DFT results

Calculations on the (100) facet of GaInNSb in Pmn21 (film 7.6 angstroms in thickness) with HSE06 hybrid DFT (remark: doubtful: it includes the strain energy of another functional's geometry) yield a specific surface energy of 0.2 J/m².

With PET-MAD-S 1.6 (machine-learned potential), we obtain for the (110) surface of CsBH4 in F-43m (12.8 Å film) a specific surface energy of 0.2 J/m².

With MS-B86bl, we obtain for the (110) facet of intermetallic MoNi2Al in P4/mmm (film 5.7 angstroms in thickness) (remark: doubtful: it includes the strain energy of another functional's geometry) a specific surface energy of 2.3 J/m².

With HSE06 hybrid DFT, we obtain for the (110) facet of ordered InAs0.5Sb0.5 in Pmc21 (film 15.4 angstroms in thickness) (remark: doubtful: it includes the strain energy of another functional's geometry) a specific surface energy of 0.4 J/m².

Calculations on the (110) facet of intermetallic Ti2Mo2Ru in I4/mmm (film 8.7 angstroms in thickness) with HSE12s (remark: doubtful: it includes the strain energy of another functional's geometry) yield a specific surface energy of 2.9 J/m².

With DFT (PBEsol), we obtain for the (100) facet of intermetallic AgCuAu2Sn2 in Immm (film 7.9 angstroms in thickness) a specific surface energy of 0.8 J/m².

Calculations on the (110) surface of FrTlCl3 in Fm-3m (15.6 Å film) with HSE06 hybrid DFT yield a specific surface energy of 0.1 J/m².

Calculations on the (010) surface of Ba2CaS3 in Immm (12.3 Å film) with r2SCAN meta-GGA yield a specific surface energy of 0.4 J/m².

With rev-vdW-DF2, we obtain for the (001) facet of intermetallic VMo2 in I4/mmm (film 9.2 angstroms in thickness) (remark: doubtful: it includes the strain energy of another functional's geometry) a specific surface energy of 3.8 J/m².

With r2SCAN+rVV10, we obtain for the (010) facet of intermetallic NbRhNi in Amm2 (film 5.4 angstroms in thickness) (remark: doubtful: the cell's symmetry or starting geometry may have kept it from a lower structure) a specific surface energy of 3.0 J/m².

Calculations on the (11-20) surface of Li2BaCaP2 in P-3m1 (8.8 Å film) with DFT-LDA (remark: doubtful: it includes the strain energy of another functional's geometry) yield a specific surface energy of 0.9 J/m².

Calculations on the (11-20) facet of intermetallic LaNi2In in R-3m (film 11.1 angstroms in thickness) with DFT (PBEsol) yield a specific surface energy of 1.3 J/m².

Calculations on the (010) facet of CaNb2O6 (calcium niobium oxide) in C2/m (film 5.7 angstroms in thickness) with HSE12s (remark: doubtful: it includes the strain energy of another functional's geometry) yield a specific surface energy of 1.0 J/m².

Calculations on the (11-20) surface of Pt2PdTe6 in P-31m (10.5 Å film) with DFT (PBEsol) (remark: doubtful: the cell, or its vacuum, may be too small for this result) yield a specific surface energy of 0.6 J/m².

Calculations on the (101) facet of Ba2Sr4Bi3O2 (barium strontium bismuth oxide) in I4/mmm (film 9.9 angstroms in thickness) with HSE06 hybrid DFT (remark: doubtful: it includes the strain energy of another functional's geometry) yield a specific surface energy of 0.5 J/m².

Calculations on the (010) facet of Zr2Ti3RuN6 (zirconium titanium ruthenium nitride) in C2/m (film 13.8 angstroms in thickness) with DFT (PBEsol) yield a specific surface energy of 2.5 J/m².

With vdW-DF2, we obtain for the (100) surface of K2CdSbH in P21/m (14.1 Å film) a specific surface energy of 0.2 J/m².

With r2SCAN meta-GGA, we obtain for the (001) surface of Rh2ZnIn5 in P42/m (7.1 Å film) a specific surface energy of 1.2 J/m².

Calculations on the (110) facet of SrSiAs2 in I-42d (film 10.1 angstroms in thickness) with N12-SX (remark: doubtful: it includes the strain energy of another functional's geometry) yield a specific surface energy of 0.5 J/m².

With r2SCAN+SOC, we obtain for the (100) facet of Au3SnSb2 (gold tin antimonide) in I4/mmm (film 6.0 angstroms in thickness) (remark: doubtful: it includes the strain energy of another functional's geometry) a specific surface energy of 0.6 J/m².

With DFT (PBEsol), we obtain for the (001) facet of Ag4SiO4 in P42/n (film 9.3 angstroms in thickness) a specific surface energy of 0.7 J/m².

With WC, we obtain for the (001) facet of Na5GaGe2 (sodium gallium germanide) in P21/m (film 8.1 angstroms in thickness) (remark: doubtful: it includes the strain energy of another functional's geometry) a specific surface energy of 0.3 J/m².

With DFT (PBEsol), we obtain for the (10-10) facet of intermetallic Ca2MgAg3 in P-3m1 (film 4.3 angstroms in thickness) a specific surface energy of 0.8 J/m².

With HSE06 hybrid DFT, we obtain for the (001) facet of NiSb2 (nickel antimonide) in Pa-3 (film 6.2 angstroms in thickness) (remark: doubtful: it includes the strain energy of another functional's geometry) a specific surface energy of 0.5 J/m².

With DFT (PBEsol), we obtain for the (110) facet of intermetallic HfZrAuAg in P4mm (film 4.9 angstroms in thickness) a specific surface energy of 1.7 J/m².

Calculations on the (110) facet of ordered Ag2Te0.5Se2.5 in I4/m (film 12.3 angstroms in thickness) with DFT (PBEsol) yield a specific surface energy of 0.5 J/m².

Calculations on the (110) facet of intermetallic NbPt3Al2 in P4/mmm (film 8.0 angstroms in thickness) with r2SCAN+SOC (remark: doubtful: it includes the strain energy of another functional's geometry) yield a specific surface energy of 1.9 J/m².

With r2SCAN meta-GGA, we obtain for the (10-10) facet of intermetallic Y3IrAg2 in P-3m1 (film 8.6 angstroms in thickness) a specific surface energy of 1.2 J/m².

Calculations on the (10-11) facet of intermetallic La4InGa2 in R-3m (film 8.9 angstroms in thickness) with DFT (PBEsol) yield a specific surface energy of 0.9 J/m².

Calculations on the (10-10) facet of intermetallic Mg3Y3Pt2Al in P-62m (film 12.9 angstroms in thickness) with r2SCAN meta-GGA yield a specific surface energy of 1.2 J/m².

Calculations on the (10-10) facet of Pt3SeTe5 in P31m (film 12.1 angstroms in thickness) with PET-OMAD-S (machine-learned potential) yield a specific surface energy of 1.0 J/m².

Calculations on the (11-20) facet of YbPt2B (ytterbium platinum boride) in P6222 (film 6.2 angstroms in thickness) with PET-OMat-S (machine-learned potential) yield a specific surface energy of 1.6 J/m².